Simulation summary

YbNi2B2C [I4/mmm] | r²SCAN | permittivity at 633 nm (ε1) -2.2 | permittivity at 633 nm (ε2) 20
gold iridium fluoride AuIrF₆ [P1̄, triclinic], 193Ir Mössbauer spectrum | r²SCAN | isomer shift against Ir metal (Ir) -1.50 mm/s
C16H4AgCl4N8 [I41/a] | r2SCAN+rVV10 | reflectance (450 nm) 6 % | reflectance (550 nm) 16 % | reflectance (633 nm) 24 % | reflectance (650 nm) 24 %
sodium thallium lanthanum iodide Na₂TlLaI₆ [R3, rhombohedral] | r2SCAN+rVV10 | formation energy -1.4 eV per atom
Ba₃Ga₂Al₂ intermetallic [Immm, orthorhombic] | r²SCAN | volume 34 Å³ per atom
Ru₃Rh intermetallic [P6₃/mmc, hexagonal] | r²SCAN (remark: metallic, and in good metals electrons carry most of the heat) | electronic thermal conductivity by Wiedemann Franz at 300 K 81 W/(m K) | bulk over shear modulus 1.83 | longitudinal sound speed 6.74 km/s | transverse sound speed 3.79 km/s | mean sound speed 4.22 km/s | Debye temperature 527 K | minimum lattice thermal conductivity 1.4 W/(m K)
KCdAu₃(CN)₆ [P312, trigonal] | r2SCAN shifted to the HSE06 gap | refractive index at 589 nm (across c) 1.98 | refractive index at 589 nm (along c) 2.02
barium ruthenium oxide BaRu₃O₉ [P2₁/m, monoclinic] | HSE06 | theoretical band gap 0.2 eV